DFT results

At the r²SCAN+rVV10 level, the etch step CHF3(g) → CHF2 (on 1 Al and 1 O) + F (on 1 Al) (CHF3 breaking its C-F bond) on bare α-Al2O3(1-102) slab (1.22 nm² cell) shows a scissile F–C bond length in the transition structure of 2.13 angstrom and a lower bound on the magnitude of the TS imaginary frequency of 246 1/cm.